Calculated properties

We ran r2SCAN + transition-state theory with r2SCAN vibrations on V_Al in trigonal Al3Pt2 in P-3m1 (remark: this method missed its lab check on diffusion in compounds) and found that its log10 of the defect's own diffusion coefficient in cm²/s at 300 °C (in the basal plane) is -11.9. When CH2C(O)CHCCHCH* dissociation to CH2C(O)CHCCHC* + H* at the (111) surface of rhodium is calculated with r2SCAN+rVV10//rev-vdW-DF2 (remark: not checked against measurements; the slab's lower magnetic state isn't used), the reaction energy (each species adsorbed separately) is -0.02 eV. When the aqueous conversion of [MoO3Cl]⁻ (tetrahedral, singlet) to [MoO2Cl(OH)2(H2O)]⁻ (octahedral, singlet) (reaction balanced with liquid water) is calculated with LC-ωPBE-D3(BJ)/SMD//B3LYP-D4 with no outer waters (remark: not checked against measurements), the standard Gibbs energy change at 25 °C is 29.3 kJ/mol. We ran r2SCAN+rVV10 on Zr in place of Hf at the 180° domain wall on (100) in polar orthorhombic (Pca21) Hf0.5Zr0.5O2 (with the tetragonal pattern reversed and the polar layers in register, cations ordered in planes that alternate along c, charge 0, defect at (0, 0, 0) of the non-polar parent's cell, one defect per 51 Å² of wall) (remark: not checked against measurements) and found that its binding energy to the wall (positive if they attract) is 0.034 eV and its size of its energy difference between the two domains is 0.000 eV.